DFT results

Sulfur substituting for chlorine in NbSe2ICl [P-1, triclinic] (site fraction 1/6) was studied in r2SCAN+D3(BJ), where its total magnetization of the cell equals 1 Bohr magnetons and its largest local spin magnetic moment μ_spin equals 0.526 Bohr magnetons.
Neutral interstitial arsenic in BaSr8As6 [R-3, rhombohedral] (30-site supercell) was studied in DFT (PBEsol) (remark: doubtful: the moment doesn't fit the electron count, so bands are partly filled on this k-mesh), where its total magnetization of the cell equals 0.771 Bohr magnetons and its largest local spin magnetic moment μ_spin equals 0.130 Bohr magnetons.
A neutral strontium vacancy in SrAgVO4 [P21/m, monoclinic] (28-site supercell) was studied in DFT (PBEsol), where its total magnetization of the cell equals 0.000 Bohr magnetons and its largest local spin magnetic moment μ_spin equals 0.185 Bohr magnetons.
Within HSE06 hybrid DFT, arsenic substituting for selenium in Sr2Fe3O3Se2 [Pbam, orthorhombic] (site fraction 1/8) is found to have a total magnetization of the cell of 49 Bohr magnetons and a largest local spin magnetic moment μ_spin of 3.840 Bohr magnetons.
A neutral lead vacancy in a sheet of BaPbI (24-site supercell) was studied in HSEsol (remark: doubtful), where its total magnetization of the cell equals 2 Bohr magnetons.
Within DFT (PBEsol), Sc substituting for La in Ba2LaFeO6 [Fm-3m] (1 in 4) is found to have a total magnetization of the cell of 12 Bohr magnetons and a largest local spin magnetic moment μ_spin of 2.371 Bohr magnetons.
Within r2SCAN meta-GGA, zinc substituting for gallium (next to 1 Ga, 1 S and 2 Te) in a sheet of ordered GaTe0.5S0.5 (site fraction 1/16) is found to have a total magnetization of the cell of 1 Bohr magnetons and a largest local spin magnetic moment μ_spin of 0.105 Bohr magnetons.
A neutral Li vacancy in LiBr [F-43m] (54-atom cell) was studied in DFT (PBEsol), where its total magnetization of the cell equals 1 Bohr magnetons and its largest local spin magnetic moment μ_spin equals 0.139 Bohr magnetons.
Zirconium substituting for molybdenum in scheelite-type BaMoO4 [I41/a, tetragonal] (site fraction 1/4) was studied in r2SCAN meta-GGA, where its total magnetization of the cell equals 2 Bohr magnetons and its largest local spin magnetic moment μ_spin equals 0.721 Bohr magnetons.
Within DFT (PBEsol), lithium substituting for mercury in ordered Hg0.25Zn0.75S0.75Te0.25 [Cm, monoclinic] (site fraction 1/4) (remark: doubtful) is found to have a total magnetization of the cell of 0.111 Bohr magnetons and a largest local spin magnetic moment μ_spin of 0.031 Bohr magnetons.
A neutral rubidium vacancy in Rb2NaRhBr6 [P-3m1, trigonal] (30-site supercell) was studied in DFT (PBEsol), where its total magnetization of the cell equals 1 Bohr magnetons and its largest local spin magnetic moment μ_spin equals 0.207 Bohr magnetons.
Within DFT (PBEsol), a neutral In interstitial in In3Al2NP4 [Cm] (30-atom cell) (remark: doubtful: the moment doesn't fit the electron count, so bands are partly filled on this k-mesh) is found to have a total magnetization of the cell of 0.556 Bohr magnetons and a largest local spin magnetic moment μ_spin of 0.031 Bohr magnetons.